Simulation summary

r²SCAN+rVV10 run on antipolar o-ZrO2 (100) film (Pbca, freestanding, 6 cation layers thick), Miller indices referred to a 10.1 × 5.3 × 5.1 Å cell, 1 HF adsorbed per 27 Å² surface cell on each side (remark: not checked against measurements; sensitive to the arrangement of H; the k-mesh can miss a band edge) finished: average bulk-based EA of the two surfaces = 3.96 eV
r²SCAN+rVV10 run on a free-standing (001) film of 6 cation layers cut from polar orthorhombic (Pca21) HfO2, polar axis c, at -3% biaxial strain, with 1 × (OH⁻ added on the positive face and H⁺ added on the negative face) per 25 Å² cell (remark: not checked against measurements; sensitive to the arrangement of H; the k-mesh can miss a band edge) finished: electron affinity χ of the positively poled surface, referenced to the bulk conduction band minimum = 1.87 eV, EA (bulk band edge, negative polar face) = 2.45 eV
one-shot HSE06 on r²SCAN+rVV10 orbitals and geometries run on freestanding Hf0.5Zr0.5O2 membrane with (010) faces and 5 cation layers, derived from the centrosymmetric Pbcn polymorph, indices based on a 4.9 × 5.7 × 5.2 Å unit cell, layered Hf/Zr ordering, bare surfaces (remark: not checked against measurements; the k-mesh can miss a band edge) finished: electron affinity (EA) from the bulk conduction band minimum, higher-vacuum-level face = 2.31 eV, EA (bulk band edge, lower-vacuum-level surface) = 2.08 eV